DFT results

Task: estimate the DFT-r2SCAN result for Y3TaO7 (space group P-1, no. 2) (absolute temperature 300 K).
Answer: κ_L along a 2.9 W/mK, LTC along the b-axis 2.7 W/mK and c-axis phonon thermal conductivity k_ph 3.2 W/mK

Q: What does DFT-r2SCAN give for NaYbSiO4 (space group Pnma, no. 62) (absolute temperature 300 K)?
A: The κ_L along a is 4.5 W/mK, the LTC along the b-axis is 6.4 W/mK and the c-axis phonon thermal conductivity k_ph is 5.1 W/mK.

Task: estimate the DFT-r2SCAN result for Mg3ZnO4 (space group Pmmm) (at 300 K).
Answer: κ_L along a 22 W/mK, LTC along the b-axis 18 W/mK and c-axis phonon thermal conductivity k_ph 17 W/mK

Task: estimate the DFT-r2SCAN result for K2LiAlP2 (space group Ibam, no. 72) (absolute temperature 300 K).
Answer: κ_L along a 4.3 W/mK, LTC along the b-axis 2.0 W/mK and c-axis phonon thermal conductivity k_ph 5.8 W/mK

Task: estimate the r2SCAN+rVV10 result for CsBeCl3 (space group C2/m) (at 300 K).
Answer: κ_L along a 0.58 W/mK, LTC along the b-axis 0.72 W/mK and c-axis phonon thermal conductivity k_ph 0.49 W/mK

Q: What does DFT-r2SCAN give for Hf2Ru3Sb2 (space group R3m, no. 160) (absolute temperature 300 K)?
A: The κ_L along a is 11 W/mK, the LTC along the b-axis is 11 W/mK and the c-axis phonon thermal conductivity k_ph is 9.3 W/mK.

Q: What does r2SCAN+rVV10 give for Rb2PtSe2 (space group Immm, no. 71) (absolute temperature 600 K)?
A: The κ_L along a is 2.4 W/mK, the LTC along the b-axis is 0.71 W/mK and the c-axis phonon thermal conductivity k_ph is 0.79 W/mK.

Task: estimate the DFT-r2SCAN result for BiMgIrO6 (space group P-31c, no. 163) (absolute temperature 600 K).
Answer: κ_L along a 3.0 W/mK, LTC along the b-axis 3.0 W/mK and c-axis phonon thermal conductivity k_ph 1.4 W/mK

Q: What does r2SCAN+rVV10 give for Sc2Te3 (space group R-3, no. 148) (absolute temperature 300 K)?
A: The κ_L along a is 3.7 W/mK, the LTC along the b-axis is 3.7 W/mK and the c-axis phonon thermal conductivity k_ph is 3.0 W/mK.

Q: What does r2SCAN+rVV10 give for La2YScSe6 (space group P2_1/c, no. 14) (absolute temperature 600 K)?
A: The κ_L along a is 0.69 W/mK, the LTC along the b-axis is 0.95 W/mK and the c-axis phonon thermal conductivity k_ph is 0.80 W/mK.

Task: estimate the r2SCAN+U+rVV10 result for VNICl3 (space group P-1, no. 2) (absolute temperature 300 K).
Answer: κ_L along a 1.4 W/mK, LTC along the b-axis 1.6 W/mK and c-axis phonon thermal conductivity k_ph 0.82 W/mK

Task: estimate the r2SCAN+U result for ferrobustamite (Ca5FeSi6O18) (absolute temperature 600 K).
Answer: κ_L 2.1 W/mK, isotopically pure κ_ph 2.1 W/mK, κ_lat (grain size 100 nm) 2.0 W/mK, lattice heat diffusivity 0.75 mm²/s, heat capacity at constant volume (C_v) 2.84 MJ/(m³ K) and C_v-weighted anharmonic phonon linewidth as % of frequency 6.5

Q: What does r2SCAN+rVV10 give for Cu4ZrTe4 (space group I-42m, no. 121) (absolute temperature 300 K)?
A: The κ_L is 3.5 W/mK, the isotopically pure κ_ph is 3.5 W/mK, the κ_lat (grain size 100 nm) is 2.0 W/mK, the lattice heat diffusivity is 2.1 mm²/s, the heat capacity at constant volume (C_v) is 1.63 MJ/(m³ K) and the C_v-weighted anharmonic phonon linewidth as % of frequency is 2.3.

Q: What does DFT-r2SCAN give for PrV2O6(IO3) (space group Pbcm, no. 57) (absolute temperature 600 K)?
A: The κ_L along a is 1.1 W/mK, the LTC along the b-axis is 0.91 W/mK and the c-axis phonon thermal conductivity k_ph is 2.0 W/mK.

Q: What does r2SCAN+U give for BiFeSbO6 (space group P-3, no. 147) (absolute temperature 300 K)?
A: The κ_L along a is 6.1 W/mK, the LTC along the b-axis is 6.1 W/mK and the c-axis phonon thermal conductivity k_ph is 4.9 W/mK.

Task: estimate the r2SCAN+U+rVV10 result for MoBr3 (space group P6_3/mcm, no. 193) (absolute temperature 600 K).
Answer: κ_L along a 0.27 W/mK, LTC along the b-axis 0.27 W/mK and c-axis phonon thermal conductivity k_ph 4.4 W/mK

Task: estimate the DFT-r2SCAN result for Ba2Y3Si2O8F5 (space group Pba2) (at 300 K).
Answer: κ_L 1.5 W/mK, isotopically pure κ_ph 1.5 W/mK, κ_lat (grain size 100 nm) 1.3 W/mK, lattice heat diffusivity 0.67 mm²/s, heat capacity at constant volume (C_v) 2.25 MJ/(m³ K) and C_v-weighted anharmonic phonon linewidth as % of frequency 3.0

Task: estimate the DFT-r2SCAN result for Sr3MoO6 (space group R-3, no. 148) (absolute temperature 600 K).
Answer: κ_L 2.8 W/mK, isotopically pure κ_ph 2.8 W/mK, κ_lat (grain size 100 nm) 2.1 W/mK, lattice heat diffusivity 1.1 mm²/s, heat capacity at constant volume (C_v) 2.45 MJ/(m³ K) and C_v-weighted anharmonic phonon linewidth as % of frequency 5.7

Task: estimate the r2SCAN+rVV10 result for MnSnSe4 (space group P2/m) (at 300 K) (remark: metallic, and in good metals electrons carry most of the heat; the lattice part leaves out scattering by electrons, so may be too high).
Answer: κ_L along a 12 W/mK, LTC along the b-axis 13 W/mK and c-axis phonon thermal conductivity k_ph 2.5 W/mK

Task: estimate the r2SCAN+U result for FeAl2TeO8 (space group Cmmm) (at 300 K).
Answer: κ_L 39 W/mK, isotopically pure κ_ph 40 W/mK, κ_lat (grain size 100 nm) 20 W/mK, lattice heat diffusivity 13 mm²/s, heat capacity at constant volume (C_v) 2.91 MJ/(m³ K) and C_v-weighted anharmonic phonon linewidth as % of frequency 0.65

Q: What does DFT-r2SCAN give for Cu2MgO3 (space group Pmmn, no. 59) (absolute temperature 600 K)?
A: The κ_L along a is 10 W/mK, the LTC along the b-axis is 7.9 W/mK and the c-axis phonon thermal conductivity k_ph is 6.0 W/mK.

Task: estimate the r2SCAN+rVV10 result for In2Se5 (space group Cc) (at 300 K).
Answer: κ_L along a 2.0 W/mK, LTC along the b-axis 0.67 W/mK and c-axis phonon thermal conductivity k_ph 0.45 W/mK

Task: estimate the DFT-r2SCAN result for NdZnSbO (space group P4/nmm, no. 129) (absolute temperature 600 K).
Answer: κ_L 1.7 W/mK, isotopically pure κ_ph 1.7 W/mK, κ_lat (grain size 100 nm) 1.4 W/mK, lattice heat diffusivity 0.88 mm²/s, heat capacity at constant volume (C_v) 1.94 MJ/(m³ K) and C_v-weighted anharmonic phonon linewidth as % of frequency 5.7

Q: What does r2SCAN+rVV10 give for Ba2OTe (space group P4/nmm, no. 129) (absolute temperature 600 K)?
A: The κ_L along a is 1.7 W/mK, the LTC along the b-axis is 1.7 W/mK and the c-axis phonon thermal conductivity k_ph is 0.83 W/mK.